Calculated properties

Q: What does r²SCAN+rVV10 give for K3TlLa4Se8 (No. 166)?
A: The net magnetic moment μ is 0.00 μB per atom.